PET-OMat-S (machine-learned potential) gives orthorhombic Fe5Sn2Si (space group Cmmm) (remark: not the ground state) a GH of 43.18 GPa, an E_VRH of 91.20 GPa, a highest Γ-point phonon frequency of the simulation cell of 293.9 cm⁻¹, a VRH Poisson's ratio of 0.056, a polycrystalline P-wave velocity of 3.305 km s⁻¹ and an aggregate shear-wave velocity VS of 2.266 km s⁻¹. GFN1-xTB (tight binding) gives tetragonal ZrGeSi4N8 (space group I-4) (remark: doubtful: the cell is unstable against strain in DFT) a GH of 51.53 GPa, an E_VRH of 141.0 GPa, a C11 of 231.4 GPa, a C12 of 174.1 GPa, a C13 of 151.8 GPa and a C33 of 199.4 GPa. MACE-MPA-0 (machine-learned potential) gives tetragonal ordered Cd0.25Zn0.75Pt (space group I4/mmm) a GH of 57.31 GPa, an E_VRH of 153.7 GPa, a C11 of 224.8 GPa, a C12 of 132.9 GPa, a C13 of 133.1 GPa and a C33 of 203.4 GPa. MACE-MPA-0 (machine-learned potential) gives rhombohedral HfTaV2O6 (space group R3) (remark: not the ground state) a GH of 51.94 GPa, an E_VRH of 142.3 GPa, a C11 of 255.6 GPa, a C12 of 155.0 GPa, a C13 of 156.1 GPa and a C33 of 205.1 GPa. PET-OMat-S (machine-learned potential) predicts that monoclinic TaWTi2C4 (space group C2/m) has a GH of 183.0 GPa, an E_VRH of 452.9 GPa, a VRH Poisson's ratio of 0.237, a polycrystalline P-wave velocity of 7.278 km s⁻¹, an aggregate shear-wave velocity VS of 4.270 km s⁻¹ and a θD from elastic constants of 643.2 K. PBEsol predicts that orthorhombic ordered Ge0.5Si0.5O2 (space group Cmmm) has a GH of 166.5 GPa, an E_VRH of 412.2 GPa, a VRH Poisson's ratio of 0.238, a polycrystalline P-wave velocity of 9.563 km s⁻¹ and an aggregate shear-wave velocity VS of 5.610 km s⁻¹. PET-MAD-S 1.6 (machine-learned potential) gives tetragonal NbIr3Al2 (space group P4/mmm) a GH of 123.4 GPa, an E_VRH of 312.2 GPa, a C11 of 402.0 GPa, a C12 of 120.8 GPa, a C13 of 149.8 GPa and a C33 of 350.6 GPa. SevenNet-l3i5 (machine-learned potential) gives rhombohedral thallium(I) hexafluoroantimonate (TlSbF6) (space group R-3) a GH of 5.67 GPa, an E_VRH of 14.74 GPa, a C11 of 22.93 GPa, a C12 of 10.13 GPa, a C13 of 6.41 GPa and a C33 of 19.84 GPa. SevenNet-l3i5 (machine-learned potential) gives tetragonal Ni9AuPb2 (space group P4/mmm) a GH of 55.90 GPa, an E_VRH of 149.6 GPa, a C11 of 207.1 GPa, a C12 of 123.6 GPa, a C13 of 128.7 GPa and a C33 of 205.6 GPa. SevenNet-l3i5 (machine-learned potential) predicts that monoclinic Li2CdSiS2Se2 (space group Pc) has a GH of 15.01 GPa, an E_VRH of 39.56 GPa, a highest Γ-point phonon frequency of the simulation cell of 499.6 cm⁻¹, a total-energy difference E − E(ordered Fmm2) of -3.998 meV atom⁻¹, a VRH Poisson's ratio of 0.318 and a polycrystalline P-wave velocity of 4.054 km s⁻¹. MACE-MPA-0 (machine-learned potential) gives Hf2AlN (space group R-3m) a GH of 72.94 GPa, an E_VRH of 190.6 GPa, a C11 of 262.0 GPa, a C12 of 89.69 GPa, a C13 of 125.4 GPa and a C33 of 276.1 GPa. PET-OMat-S (machine-learned potential) predicts that rhombohedral Ga5NAs3Sb (space group R3m) has a GH of 15.19 GPa, an E_VRH of 41.93 GPa, a VRH Poisson's ratio of 0.380, a Vickers hardness HV from an empirical formula of 2.294 GPa, a polycrystalline P-wave velocity of 3.874 km s⁻¹ and an aggregate shear-wave velocity VS of 1.704 km s⁻¹. r²SCAN+rVV10 gives MgZn2Cl6 (space group C2/m) a GH of 14.06 GPa, an E_VRH of 35.88 GPa and a VRH Poisson's ratio of 0.276. PBEsol gives tetragonal Rb2MgH4 (space group I4/mmm) a GH of 15.35 GPa, an E_VRH of 37.04 GPa, a C11 of 45.54 GPa, a C12 of 13.68 GPa and a C13 of 9.27 GPa. PET-OMat-S (machine-learned potential) gives Co3Pt3Cu (space group Cm) a GH of 78.65 GPa, an E_VRH of 206.7 GPa, a VRH Poisson's ratio of 0.314, a polycrystalline P-wave velocity of 4.437 km s⁻¹, an aggregate shear-wave velocity VS of 2.311 km s⁻¹ and a θD from elastic constants of 324.9 K. MACE-MPA-0 (machine-learned potential) predicts that orthorhombic Mn2Fe2Pt3 (space group Imm2) has a GH of 54.14 GPa, an E_VRH of 142.3 GPa, a VRH Poisson's ratio of 0.314, a polycrystalline P-wave velocity of 3.793 km s⁻¹, an aggregate shear-wave velocity VS of 1.974 km s⁻¹ and a θD from elastic constants of 274.3 K. MACE-MPA-0 (machine-learned potential) predicts that orthorhombic Ga3BP4 (space group Amm2) has a GH of 43.32 GPa, an E_VRH of 111.1 GPa, a VRH Poisson's ratio of 0.282, a Vickers hardness HV from an empirical formula of 6.541 GPa, a polycrystalline P-wave velocity of 6.068 km s⁻¹ and an aggregate shear-wave velocity VS of 3.343 km s⁻¹. PET-MAD-S 1.6 (machine-learned potential) predicts that ZrIrSi (space group Pnma) (on the lattice of NbIrSi) has a GH of 112.2 GPa, an E_VRH of 292.5 GPa, a VRH Poisson's ratio of 0.304, a polycrystalline P-wave velocity of 5.832 km s⁻¹, an aggregate shear-wave velocity VS of 3.096 km s⁻¹ and a θD from elastic constants of 420.2 K. PET-OMAD-S (machine-learned potential) gives cubic palladium dihydride (PdH2) (space group Fm-3m) a GH of 26.71 GPa, an E_VRH of 76.34 GPa, a VRH Poisson's ratio of 0.429, a polycrystalline P-wave velocity of 5.061 km s⁻¹, an aggregate shear-wave velocity VS of 1.783 km s⁻¹ and a θD from elastic constants of 313.2 K. PET-MAD-S 1.6 (machine-learned potential) gives monoclinic Sc2Pd3Au4 (space group C2/m) a GH of 39.02 GPa, an E_VRH of 105.5 GPa, a VRH Poisson's ratio of 0.351, a polycrystalline P-wave velocity of 3.615 km s⁻¹, an aggregate shear-wave velocity VS of 1.731 km s⁻¹ and a θD from elastic constants of 225.5 K. SevenNet-0 (machine-learned potential) gives rhombohedral Nb2V3Fe (space group R-3m) a GH of 42.34 GPa, an E_VRH of 118.2 GPa, a C11 of 252.1 GPa, a C12 of 162.9 GPa, a C13 of 158.5 GPa and a C33 of 237.8 GPa. PET-OMat-S (machine-learned potential) predicts that monoclinic LaInSe2 (space group Pm) has a GH of 29.53 GPa, an E_VRH of 74.96 GPa, a highest Γ-point phonon frequency of the simulation cell of 183.6 cm⁻¹, a VRH Poisson's ratio of 0.269, a polycrystalline P-wave velocity of 3.832 km s⁻¹ and an aggregate shear-wave velocity VS of 2.154 km s⁻¹. rVV10 predicts that triclinic C7H8O2Te (space group P-1) has a GH of 5.59 GPa, an E_VRH of 14.62 GPa and a VRH Poisson's ratio of 0.307. SevenNet-0 (machine-learned potential) predicts that orthorhombic AgZn2GaO4 (space group Ama2) has a GH of 28.10 GPa, an E_VRH of 77.92 GPa, a highest Γ-point phonon frequency of the simulation cell of 570.7 cm⁻¹, a total-energy difference E − E(ordered I-42m) of 40.34 meV atom⁻¹, a VRH Poisson's ratio of 0.386 and a polycrystalline P-wave velocity of 5.107 km s⁻¹.